Crystal	Symmetry	System	Theory	Remark	Result
P42/nmc Hf0.5Zr0.5O2 containing 3.12 cation% Sr, compensating O vacancies on 1.56% and further uncompensated O vacancies on 3.12% of the O sites	-	zero pressure, one Zr16Hf15SrO61 SQS	r2SCAN+rVV10	the tetragonal cell is distorted, and is tetragonal only on average	mean Born charge of strontium 2.60 e; mean Born charge of hafnium 5.34 e; mean Born charge of zirconium 5.09 e; mean Born charge of oxygen -2.69 e
threefold-coordinated Ge atom with one dangling bond and three Ge neighbours, near the interface between Al2O3 and Ge(001)	-	0.6 Å into the Ge from interface 2, the lower (001) face of Ge against Al2O3, total charge 0, reaction: Ge• + H2 → Ge-H + H	LC-ωPBE	one path at one site in one model; an end point may not be fully relaxed; not checked against measurements	reaction energy for infinitely separated reactants and products 1.28 eV
an extra O atom in amorphous Ru50Zr50	-	mean over cells, no tunneling	r2SCAN + harmonic transition-state theory	not checked against measurements; a most stable site has a host atom moved to another place, and a lower one may have been missed; for H in metallic glasses such barriers are mostly above the measured ones; a learned potential made the glass; may be off by several orders of magnitude	log₁₀(D/m² s⁻¹) at 25 °C -42.4; log₁₀(D/m² s⁻¹) at 100 °C -35.2; log₁₀(D/m² s⁻¹) at 400 °C -22.5
bare Rh(111) surface	-	ordered monolayer of the phosphonic acid C7H9O3P (R-PO(OH)2 → RPO3H* + ½ H2, R = benzyl), grafting density 4.6 molecules/nm², 2 per simulation cell	optB88-vdW on rev-vdW-DF2 geometries	this kind of calculation missed its lab check; such changes were mostly too negative; noisy by about 0.05 eV	work function change upon coating -1.82 eV
LiNbO3-type LiTaO3	-	substitutional vanadium impurity at the Ta site	DD-RSH-CAM	this charge state isn't settled	d_min(V–O), q = -1 1.73 angstrom; off-center displacement of V (charge state -1) 0.07 angstrom; d_min(V–O), q = -2 1.98 angstrom; off-center displacement of V (charge state -2) 0.04 angstrom; d_min(V–O), q = -3 2.09 angstrom; off-center displacement of V (charge state -3) 0.08 angstrom
GaP	-	Li_Ga, spin-1/2 defect with charge -1 in a roughly C_3v configuration	PBEsol on HSE06 geometries	-	total gallium spin population 0.11 electrons; total lithium spin population 0.04 electrons; total phosphorus spin population 0.85 electrons
C2/m β-Ga2O3 with 5.56% Se-for-O substitution (3.2×10²¹ dopants per cm³)	-	neutral-dopant supercell, site adjacent to 3 Ga atoms (1 on tetrahedral sites), cell held at the pristine r2SCAN lattice, spin-orbit coupling omitted	LAK on r2SCAN geometries	not checked against measurements; the valence band edge is ill-defined	calculated lowest in-gap impurity band centre, E − E_VBM 0.13 eV; calculated lower edge of the lowest in-gap impurity band relative to the VBM -0.34 eV; calculated upper band edge of the lowest dopant band within the bandgap, referenced to the VBM 0.48 eV; lowest gap impurity band occupation 100 %; Se character of the lowest in-gap impurity band 26 %; share on Se's neighbours of the lowest impurity band in the gap 11 %
[MoOCl2(OH)3]²⁻(aq)	-	distorted Oh, 2S+1 = 2	ωB97M-V/SMD//B3LYP-D4 with no outer waters	-	q_IAO(Mo) 1.66 e; mean IAO ligand charge ⟨q(Cl)⟩ -0.71 e; average IAO charge per hydroxide ligand -0.53 e; IAO charge on the oxo ligand -0.67 e; partial charge on the most positive H atom from intrinsic atomic orbital analysis 0.384 e; Mo atomic spin density 1.00
unterminated amorphous Al2O3	-	recoil ejection of O from the surface, single trajectory, O bonded to 3 Al atoms of the slab and 0.71 Å lower than the highest atom, given 12.44 eV of kinetic energy along the outward normal, 1.11 nm² supercell, T = 0 K	r2SCAN molecular dynamics	a learned potential made the glass	atomic-sphere-projected spin magnetic moment of the oxygen at 50.77 fs into the trajectory 1.41 μ_B; atomic-sphere-projected spin magnetic moment of the oxygen at 64.24 fs into the trajectory 1.46 μ_B
amorphous In-Zn oxide (In:Zn = 1:3)	-	Zn atom (bonded to 4 O at 1.98 to 2.04 Å), defect-free, quenched sample 6	LAK on r2SCAN geometries	such values missed their lab check; a learned potential made the glass	C_Q(⁶⁷Zn) 18.0 MHz
interstitial O near the interface of SiO2 on the polar faces of 4H-SiC	-	interface 1 of SiO2 on Si-face 4H-SiC (0001), 7.2 Å into the 4H-SiC, coordinated by 1 C and 2 Si in charge state +2 and by 4 Si in charge state -2	r2SCAN	one site in one model; its depth differs with its charge; the same calculation in HSE06 missed its lab check	effective U for charge state +1 0.43 eV; effective U for charge state 0 3.59 eV
h-BN	-	N_B, at the measured lattice, charge +1, spin 1/2, about D3h symmetry, nucleus: N with 3 N at 1.38 Å, part of the defect and with the most spin	PBEsol on HSE06 geometries	-	¹⁴N Fermi contact hyperfine constant 18.6 MHz; ¹⁴N anisotropic hyperfine constant b (A∥ = a + 2b) 27.4 MHz; ¹⁴N quadrupole coupling constant e²qQ/h -6.16 MHz; Voronoi spin population of the atom 0.395 electrons
rutile TiO2	No. 136	Fe_Ti, charge -1, spin 5/2, about D2h symmetry, nucleus: Ti with 6 O at 1.90 to 2.05 Å, 3.51 Å from the atom with the most spin, mean of 4 alike	DD-PBE0 on HSE06 geometries	hardly checked against measurements for such a metal	⁴⁷Ti isotropic hyperfine coupling constant -0.44 MHz; axial component of the ⁴⁷Ti hyperfine tensor, (A∥ − a_iso)/2 -0.14 MHz
cubic NbN	No. 225	tensile loading in the [210] direction, uniaxial stress state	r2SCAN	in r2SCAN the structure is unstable, or nearly so, even before it's strained	separation of the niobium–nitrogen neighbours most extended by the load at 6.2% applied tensile strain 2.262 angstrom; separation of the niobium–nitrogen neighbours most extended by the load at 6.9% applied tensile strain 2.264 angstrom; separation of the niobium–nitrogen neighbours most extended by the load at 7.5% applied tensile strain 2.260 angstrom
diamond cubic Si	Fd-3m	Se on Si's site next to a vacancy of Si, in its lowest form at each charge	DD-r2SCAN	the spin is unsure	(0/-1) acceptor level above the valence band 1.05 eV; pressure coefficient of the (0/-1) transition level relative to the valence band maximum -27 meV/GPa; rate of change with pressure of EC − ET for the (0/-1) level 10 meV/GPa
gas-phase dissociative ionization e⁻ + Ni(CO)2(NCMe) → Ni(CO)2⁺ + MeCN + 2 e⁻	-	NCMe: acetonitrile	PBE0-D3(BJ)//ωB97X-D3(BJ)	not checked against measurements	thermodynamic threshold energy at 0 K 8.56 eV
interstitial Mg atom in hydrogenated amorphous carbon (a-C:H) containing 36 at.% H	-	total cell charge 0, mean over cells of the lowest-energy site	r2SCAN	not checked against measurements; the glass is a bond-switching model; the glass settled further in some cells	solution energy referenced to bulk Mg 1.12 eV; incorporation energy relative to an isolated Mg atom -0.59 eV
reaction Ni(acac)2* → Ni(CH3C(O)CHC(CH2)O)(acac)* + H* on Ni/Si-terminated NiSi(111) precovered with 7.8 Ni per nm²	-	1.54 nm² cell, acac: acetylacetonate	RPBE//rev-vdW-DF2	it binds differently on the clean surface	ETS(covered) − ETS(clean), both relative to the gas phase 0.23 eV
gaseous Rh(PH3)	-	name: (phosphine)rhodium	binary-encounter-Bethe (BEB) theory on G0W0 levels//ωB97X-D3(BJ)	not checked against measurements	electron-impact ionisation rate coefficient for Maxwellian electrons at kT = 2 eV 1.6e-15 m³/s; electron-impact ionisation rate coefficient for Maxwellian electrons at kT = 3 eV 8.2e-15 m³/s; electron-impact ionisation rate coefficient for Maxwellian electrons at kT = 5 eV 3.5e-14 m³/s; electron-impact ionisation rate coefficient for Maxwellian electrons at kT = 10 eV 1.3e-13 m³/s
ZnTe	-	Pb_Zn	DD-RSH-CAM	-	d_min(Pb–Te), q = -1 2.96 angstrom; off-center displacement of Pb (charge state -1) 1.28 angstrom; d_min(Pb–Zn), q = -2 2.69 angstrom; off-center displacement of Pb (charge state -2) 1.47 angstrom
the reaction Ni(CH2CHCH2)(Cp)* → Ni(cyclo[CCHCHCHCH])(CH2CHCH2)* + H* on Ni-terminated δ-Ni2Si(100) (axes b < a < c) precovered with 13.4 Si per nm²	-	1.05 nm² cell	rev-vdW-DF2	the surface itself rearranges; DFT didn't follow the whole path	TS C···H distance (bond cleavage) 1.47 angstrom; modulus of the imaginary harmonic frequency of the transition structure on a rigid slab 901 cm^-1; transition-state net Bader charge of the adsorbate -1.43 e; change in forward activation energy on including zero-point energy -0.20 eV
4H-SiC	P63mc	P on C's site next to Si on C's site, 4H polytype, charge +1, Cs symmetry, local vibrational mode: the highest of 3, in a phonon gap	r2SCAN	its lab check passed, but had no case like this	²⁸Si→³⁰Si isotope shift of the harmonic frequency for the defect's Si atom -10.8 cm^-1
a shorted capacitor of tetragonal (P4mm) KNbO3 (001) between Ru-ended RuAl(001) electrodes	-	16 cation planes thick, ending in NbO2 below and KO above, CsCl-type RuAl strained to fit the film, abrupt single-domain model, polarized away from the top interface	r2SCAN+rVV10	not checked against measurements; the electrode is strained by up to 5.8%; carriers spilled into the film in r2SCAN+rVV10, so barriers and fields reflect a pinned band edge, not the interface	fraction of the bulk out-of-plane polarization retained at the center of the film 85 %
indium gallium zinc oxide	P2/m, no. 10	Tc incorporated on the Ga sublattice, Ga and Zn ordered in rows, charge 0, spin 2, about Cs symmetry, nucleus: Tc with 5 O at 2.00 to 2.20 Å, part of the defect and with the most spin	DD-PBE0 on HSE06 geometries	-	Voronoi spin population of the atom 3.221 electrons
the aqueous oxidation of the Ge-Si bond of GeH3-SiH3 (a cluster model of SiGe) by H2O2 with NH3	-	3 further explicit waters, etchant at 1 mol/L, its parts already together, multistep oxidation	ωB97M-V/C-PCM//B3LYP-D4	this method missed its lab check	complexation free energy at 25 °C (reactant complex minus separated reactants) 37.8 kJ/mol; first transition-state free energy referenced to the reactants at infinite separation (silicon–oxygen bond formation, 25 °C) 63.9 kJ/mol; G(intermediate) − G(separated reactants) with the bond still intact at 25 °C 58.8 kJ/mol; Gibbs energy of the second transition state relative to the separated reactants (Ge-O forms, Ge-Si breaks, O-O breaks and H transfer, 25 °C) 83.9 kJ/mol; Gibbs free energy of the product complex relative to the separated reactants at 25 °C -391.6 kJ/mol
cubic Mo	No. 229	randomly distributed Pd_Mo substitutional defects, N_defects/N_sites = 3.0/100	r2SCAN on PBEsol geometries	-	N(EF) 0.58 states/(eV atom)
SiO2(101) (α-cristobalite, 4.9 single silanols/nm²)	-	band of the O-H stretch of weakly hydrogen-bonded OH bonded to Si (the higher in wavenumber of 2 such; one mode per cell) at the reacting site after the step La-O-H* + HfCl4 → La-O-HfCl3* + HCl (earlier: LaCp3 binds at O-H and loses Cp as CpH, then H2O replaces the grafted group's Cp with OH, releasing CpH (twice)), computational cell 1.6 nm² in area	r2SCAN+rVV10	such values missed their lab check in r2SCAN+rVV10; the product may have lower forms; rough for a hydrogen-bonded group	Morse-estimated fundamental ν01 3533 cm^-1
AlAs	-	Ge_As, 1 × 10^20 defects per cm^3, each with charge +1 and 2 unpaired electrons, no phonon scattering by free carriers	HSE06 (partly with r2SCAN force constants) + T-matrix and Boltzmann transport	the same calculation in r2SCAN missed its lab check on dopants that give free carriers; the defect's scattering is probably a little low; leaves out scattering by the defect's spin or reorientation; rough, as its electronic state depends on the k-points	⟨τph-def⁻¹⟩ at 0.5 THz (IFC perturbation only) 0.078 ns⁻¹; ⟨τph-def⁻¹⟩ at 1 THz (IFC perturbation only) 1.8 ns⁻¹; ⟨τph-def⁻¹⟩ at 1.5 THz (IFC perturbation only) 17 ns⁻¹; ⟨τph-def⁻¹⟩ at 2 THz (IFC perturbation only) 110 ns⁻¹; ⟨τph-def⁻¹⟩ at 3 THz (IFC perturbation only) 86 ns⁻¹; ⟨τph-def⁻¹⟩ at 4 THz (IFC perturbation only) 83 ns⁻¹
bare TiN(100) surface	-	Cl atom (in Cl3Zr; bonded to Zr, and to Ti of the surface; one of 3 alike) of the adsorbed product of the step ZrCl4 → ZrCl3* + Cl*, surface coverage 0.86 nm⁻²	RPBE ΔSCF on r2SCAN+rVV10 geometries	its lab check passed, but had no case like this; the product may have lower forms	EB(Cl 2p3/2) (EF = 0, calibrated to one experimental line) 199.51 eV
amorphous In-Ga-Zn oxide (In:Ga:Zn = 2:1:1)	-	nearest metal to an H on metal at interstitial H (charge -1)	LAK on r2SCAN geometries	such values missed their lab check; a learned potential made the glass; some sites include a lasting rearrangement of the glass; most sites probably have a lower form	maximum absolute ⁷¹Ga quadrupolar coupling constant C_Q among 8 sites where that atom is Ga 29.0 MHz; 1σ scatter in the magnitude of C_Q(⁷¹Ga) over 8 sites occupied by Ga 9.6 MHz
AlH(CH3)2(ads) → AlH(CH3)(ads) + CH3(ads) on CoAl(110) (Al/Co termination, Al precoverage 14.3 nm⁻²)	-	slab area 0.91 × 10⁻¹⁴ cm² per cell	harmonic transition-state theory on r2SCAN+rVV10//rev-vdW-DF2	the same calculation in rev-vdW-DF2 missed its lab check on clean surfaces' barriers; it may split as it lands; the slab's lower magnetic state isn't used	log10(kf/s⁻¹) at 200 °C 11.2; log10(kf/s⁻¹) at 300 °C 11.5; log10(kf/s⁻¹) at 400 °C 11.7
HfZrO4	No. 7	C_O-Ti_Hf pair, ordered phase of the alloy, minimum-energy defect configuration at each q	r2SCAN	not checked against measurements	minimum principal component of the elastic dipole tensor, charge state +2, Fermi level at the valence band maximum (positive for expansion) -5.0 eV; intermediate principal value of the elastic dipole tensor (positive = expansive) for charge state +2, Fermi level at the VBM 0.7 eV; elastic dipole tensor, max. principal value (q = +2, EF at VBM, > 0 for expansion) 5.2 eV